compound  case  method  remark  result
bare Ta(110) surface  ordered monolayer of the carboxylic acid C3H6O2 (R-COOH → RCOO* + ½ H2, R = ethyl), packing density 4.35 molecules/nm², 1 per supercell  rev-vdW-DF2  a carboxylate has bent over, and binds through its carbon too  mean number of bonds to the surface 9 per molecule; mean bond length from the molecule's O to the surface's Ta 2.32 Å; mean bond length from the molecule's C to the surface's Ta 2.51 Å
(001) face of bare monoclinic ZrO2  ordered monolayer of C6H6O (R-OH → RO* + H*, R = phenyl, H* on a surface anion), packing density 3.73 molecules/nm², 1 per supercell  rev-vdW-DF2  -  mean number of bonds to the surface 2 per molecule; mean bond length from the molecule's O to the surface's Zr 2.21 Å
clean ZrN(100)  ordered monolayer of the carboxylic acid C7H6O2 (R-COOH → RCOO* + ½ H2, R = phenyl), packing density 3.18 molecules/nm², 1 per supercell  rev-vdW-DF2  -  mean number of bonds to the surface 2 per molecule; mean bond length from the molecule's O to the surface's Zr 2.20 Å
bare Pt(111) surface  ordered monolayer of the phosphonic acid C2H7O3P (R-PO(OH)2 → RPO3H* + ½ H2, R = ethyl), packing density 5 molecules/nm², 1 per supercell  rev-vdW-DF2  includes a rearrangement of the surface  mean number of bonds to the surface 2 per molecule; mean bond length from the molecule's O to the surface's Pt 2.17 Å
bare Co(0001) surface  ordered monolayer of the alkyne C8H6 (R-C≡CH → RCC* + ½ H2, R = phenyl), packing density 3.17 molecules/nm², 1 per supercell  rev-vdW-DF2  -  mean number of bonds to the surface 6 per molecule; mean bond length from the molecule's C to the surface's Co 2.01 Å
bare Rh(111) surface  ordered monolayer of the sulfonic acid C6H6O3S (R-SO3H → RSO3* + ½ H2, R = phenyl), packing density 3.22 molecules/nm², 1 per supercell  rev-vdW-DF2  -  mean number of bonds to the surface 3 per molecule; mean bond length from the molecule's O to the surface's Rh 2.21 Å
bare GaN(10-10)  ordered monolayer of the amine C6H7N (R-NH2 → RNH2*, R = phenyl), 3.04 molecules per nm², 1 per cell  rev-vdW-DF2  protons moved, so the layer isn't quite the equation's product  mean number of bonds to the surface 1 per molecule; bond length from the molecule's N to the surface's Ga 1.94 Å
bare Au(111)  ordered monolayer of the carboxylic acid C7HF5O2 (R-COOH → RCOO* + ½ H2, R = pentafluorophenyl), 3.43 molecules per nm², 2 per cell  rev-vdW-DF2  without the herringbone reconstruction  mean number of bonds to the surface 2 per molecule; mean bond length from the molecule's O to the surface's Au 2.23 Å